Calculated properties

Within r2SCAN on r2SCAN+rVV10 geometries, a vacuum-separated HfO2 (100) slab containing 6 cation planes and constructed from the non-centrosymmetric orthorhombic structure (space group Pca2_1) (polar axis c, 1×2 cell, bare, doped with 1 Ca for Hf and 1 O vacancy per 51 Å² cell, dopants in the second cation layer) (remark: not checked against measurements; includes a move of the O vacancy to the surface) is found to have a solution energy (taking up rock-salt CaO and giving off monoclinic HfO2) of 0.641 eV per Ca and a change on doping in the vacuum-level step (face near the dopants minus far face) of -0.16 eV.
Within PBEsol on r2SCAN+rVV10 geometries, a free-standing (101) film of 6 cation layers cut from tetragonal (P42/nmc) ZrO2 (indexed on a 3.6 × 3.6 × 5.2 Å cell, bare, doped with 1 Ca for Zr and 1 O vacancy per 45 Å² cell, dopants in the middle layers) (remark: not checked against measurements; the doped film is only metastable; includes a rearrangement of a face) is found to have a solution energy (taking up rock-salt CaO and giving off monoclinic ZrO2) of 0.083 eV per Ca and a magnitude of the change on doping in the vacuum-level step of 0.26 eV.